Calculated properties

crystal; symmetry; case; method; result
In3GaP3As; Cm; +1.2% biaxial strain in the (001) plane; DFT (LDA); "energy relative to the unstrained structure 2.510 meV/atom; average in-plane stress (tensile positive) 1.389 GPa"
Sr2IrPtIn4; Amm2; on the lattice of Sr2CoIrIn4; PET-OMat-S (machine-learned potential); lowest zone-center optical phonon frequency (negative if imaginary) 66.34 cm^-1
Hg3Cu; Pm-3m; -; DFT (LDA); DOS near EF (about ±0.4 eV) 0.367 states/eV per atom
TiRu2P2; I4/mmm; -; TM; DOS near EF (about ±0.2 eV) 0.513 states/eV per atom